* a free-standing (100) film of 6 cation layers cut from antipolar orthorhombic (Pbca) HfO2, indexed on a 10.0 × 5.2 × 5.0 Å cell, with 4 H2O taken up on each face per 26 Å² cell: LDA on r²SCAN+rVV10 geometries (remark: the same calculation in r2SCAN+rVV10 missed its lab check; the bare film is only metastable) ΔE_ads per H2O vs. the bare slab (exothermic if negative) -1.633 eV